Computed values

Within SevenNet-0 (machine-learned potential), tetragonal ordered W0.5Mo0.5O3 [P4mm] (under 1.5 GPa pressure) is found to have a lowest optical-branch frequency at the BZ center (negative for an imaginary mode) of -60.79 1/cm.